Computed values

| Crystal | Case | Method | Remark | Result |
|---|---|---|---|---|
| adsorbed Ti monomer on ML 1T-PtSe₂ | reactive adsorption included | r2SCAN+rVV10 | this method missed its lab check; an atom lies within the surface; it reacts with the surface, and a lower structure may well be missing | binding energy relative to the free atom (positive = bound) 5.61 eV |
| a-In–Ga–Zn–O with cation ratio In:Ga:Zn = 1:4:1 | Ga atom (bonded to 5 O; 2.92 Å from the defect) at an O vacancy holding one H (charge +1; as H on metal; the missing O was bonded to 2 Ga; nearest metals Ga at 1.8 Å, Ga at 2.4 Å, Zn at 2.7 Å, Ga at 2.9 Å and Zn at 3.0 Å) | r2SCAN | such values missed their lab check; a learned potential made the glass | quadrupole interaction constant C_Q of the ⁷¹Ga nucleus -28.7 MHz; asymmetry η_Q of the quadrupole coupling tensor 0.84 |